formula & symmetry & system & theory & remark & result \\
\hline
AgLiTa$_{2}$O$_{6}$ & R3 & - & GGA-PBEsol & - & formation energy -2.40 eV per atom \\
AlB$_{3}$N$_{2}$P$_{2}$ & - & nanosheet, biaxial strain ε$_{∥}$ = -1.5% & PET-OMat-S (machine-learned potential) & - & strain energy 6.417 meV/atom; mean in-plane 2D stress (positive = tensile) -3.505 N/m \\
Sr2NdIn & Fm-3m & - & MACE-MPA-0 (machine-learned potential) & - & V/N 36.6 Å3/atom \\
Cs$_{3}$LiCrO$_{4}$ & C2/c & - & PBE+U & - & maximum atom-resolved spin moment 2.160 μB \\
Pb$_{2}$ZnSe$_{2}$Te & Immm & - & PET-OMat-S (machine-learned potential) & - & formation energy -0.40 eV per atom \\
InGaS$_{2}$ & P3m1 & - & r2SCAN+D3(BJ) & - & m$_{h}$* (harmonic average over directions) 0.520 m_e \\
TaS$_{2}$ & - & nanosheet & GGA-PBEsol & without LO-TO splitting & maximum zone-center phonon frequency (no LO-TO splitting) 376 1/cm \\
SrCeO$_{3}$ & P3m1 & - & SevenNet-0 (machine-learned potential) & without LO-TO splitting & maximum zone-center phonon frequency (no LO-TO splitting) 514 1/cm \\
Ga4Al4N7As & Pm & +0.8% uniaxial strain along [100] & PBE+D3(BJ) & - & near-Fermi-level density of states (DOS, window half-width ≈ 0.4 eV) 0.054 states/eV per atom \\
In3GaSbAs3 & Pm & -1.5% biaxial strain in the (001) plane & WC & - & V/N 27.7 Å3/atom \\
Tl2MnAlO4 & Imma & - & PBE+U & - & V/N 13.4 Å3/atom \\
La$_{2}$Ru$_{3}$Fe$_{3}$Si$_{4}$ & P2/m & under uniaxial strain of -1% in the [010] direction & GGA-PBEsol & - & longest La–neighbour distance in the first coordination sphere 3.594 Å; mean strain normal to the load axis 0.390 % \\
orthorhombic Mn2SeSO8 & Amm2, No. 38 & - & r²SCAN & - & lattice parameter a 6.783 Å; lattice constant b 5.443 Å; c lattice constant 8.167 Å; calculated density 3.843 g cm⁻³; ⟨d$_{NN}$⟩ 1.650 Å; shortest Se–neighbor distance in the first coordination shell 1.636 Å \\
WMoTe$_{4}$ & - & nanosheet & PET-OMat-S (machine-learned potential) & without LO-TO splitting & maximum zone-center phonon frequency (no LO-TO splitting) 281 1/cm \\
1T-HfS2 & P-3m1 & - & LDA & - & frequency of the lowest Γ-point optical mode (negative values denote imaginary frequencies) 155.4 1/cm \\
cubic antiperovskite Ba$_{3}$NAs & - & under uniaxial strain of -0.5% in the [111] direction & r²SCAN & without LO-TO splitting & maximum zone-center phonon frequency (no LO-TO splitting) 118 1/cm \\